Simulation summary

## surface-chlorinated monoclinic HfO₂(1̄11), Cl coverage 2.3 terminal + 6.9 bridging per nm², recoil ejection of HfCl from the surface, HfCl (bridging ligands included) given a 22.87 eV kick normal to and out of the surface, 4 Hf-O, 2 Hf-Cl and 2 Cl-Hf bonds to the surface, Hf lying 2.16 Å below the top atom, 1.31 nm² lateral cell, 0 K, one MD run, desorbing fragment = kicked atoms with retained ligands, minus any that broke loose
r²SCAN molecular dynamics results
remark: may be off, as the trajectory didn't conserve energy well
magnetic moment within the departing fragment's atomic spheres at 13.06 fs: 0.00 Bohr magnetons
magnetic moment within the departing fragment's atomic spheres at 23.65 fs: 0.00 Bohr magnetons
magnetic moment within the departing fragment's atomic spheres at 37.15 fs: 0.00 Bohr magnetons
magnetic moment within the departing fragment's atomic spheres at 51.36 fs: 0.00 Bohr magnetons
magnetic moment within the departing fragment's atomic spheres at 65.86 fs: 0.00 Bohr magnetons
magnetic moment within the departing fragment's atomic spheres at 85.14 fs: 0.00 Bohr magnetons

## pristine Al(111) after an uptake of 14.5 F atoms nm⁻², recoil ejection of AlF from the surface, kick along the outward normal to the group AlF as a whole, which has 1 Al-Al and 4 Al-F bonds to the surface and whose Al lies 1.46 Å below the highest atom, 0.83 nm² cell at 0 K, one trajectory after a recoil of 8.315 eV, the departing fragment being the kicked atoms with any ligands that hung on them, less any that have broken away
r²SCAN molecular dynamics results
magnetic moment within the departing fragment's atomic spheres at 9 fs: 0.00 Bohr magnetons
magnetic moment within the departing fragment's atomic spheres at 20.97 fs: 0.00 Bohr magnetons
magnetic moment within the departing fragment's atomic spheres at 34.83 fs: 0.28 Bohr magnetons
magnetic moment within the departing fragment's atomic spheres at 55.68 fs: 0.30 Bohr magnetons
magnetic moment within the departing fragment's atomic spheres at 79.76 fs: 0.31 Bohr magnetons
magnetic moment within the departing fragment's atomic spheres at 105.59 fs: 0.30 Bohr magnetons

## amorphous InGaZnO₄ bearing OH, reconstructed and then loaded with 3.4 HF per square nanometre, recoil ejection of ZnF from the surface, single trajectory, E_recoil = 8.927 eV, ZnF with its bridging ligands kicked collectively along the outward normal, 3 Zn–O + 1 F–Zn bonds to the surface, Zn depth 1.29 Å below the top atom, cell area 1.16 nm², 0 K, leaving fragment = kicked atoms + ligands still attached − any lost
r²SCAN molecular dynamics results
remark: may be off, as the trajectory didn't conserve energy well; a learned potential made the glass
magnetic moment within the departing fragment's atomic spheres at 11.8 fs: 0.00 Bohr magnetons
magnetic moment within the departing fragment's atomic spheres at 23.8 fs: 0.00 Bohr magnetons
magnetic moment within the departing fragment's atomic spheres at 35.8 fs: 0.00 Bohr magnetons
magnetic moment within the departing fragment's atomic spheres at 50.8 fs: 0.00 Bohr magnetons
magnetic moment within the departing fragment's atomic spheres at 67.3 fs: 0.00 Bohr magnetons
magnetic moment within the departing fragment's atomic spheres at 88.3 fs: 0.00 Bohr magnetons

## β-Si₃N₄(0001) (clean, reconstructed surface), recoil ejection of Si from the surface, kick along the outward normal to the Si atom, which has 3 Si-N bonds to the surface and lies 0.66 Å below the highest atom, 1.50 nm² cell at 0 K, one trajectory after a recoil of 17.81 eV, the departing fragment being the kicked atoms with any ligands that hung on them, less any that have broken away
r²SCAN molecular dynamics results
magnetic moment within the departing fragment's atomic spheres at 44.06 fs: 0.32 Bohr magnetons
magnetic moment within the departing fragment's atomic spheres at 58.09 fs: 0.13 Bohr magnetons
magnetic moment within the departing fragment's atomic spheres at 76.22 fs: 0.02 Bohr magnetons
magnetic moment within the departing fragment's atomic spheres at 87.84 fs: 0.25 Bohr magnetons